First-principles data

We ran r²SCAN on a C vacancy near the SiO2/4H-SiC(0001) and (000-1) interfaces (in 4H-SiC at a depth of 6.4 Å from its Si-face (0001) interface with SiO2 (no. 1), 4 Si in the site's first shell) (remark: one site in one model; shallow levels aren't counted) and found that its stable charge state in the p-type limit (E_F at the top of the 4H-SiC valence band) is 2 e and its thermodynamically stable charge state with the Fermi level at the 4H-SiC CBM is -2 e.